DFT results

We ran r2SCAN on the (010) surface of Mg2SeS in Pmmn and found that its surface energy is 0.26 J/m2.
We ran r2SCAN on Y3ZrPt12 in P4/mmm and found that its net magnetic moment μ is 0.00 μB per atom.
We ran r2SCAN+rVV10 on the (01-12) SnSiF6 surface in R-3 and found that its E_vac − E_VBM is 8.02 eV.
When Ga5AlSb5As in P3m1 is calculated with HSE06, the calculated direct band gap is 0.72 eV and the calculated electronic band gap Eg with SOC included is 0.48 eV.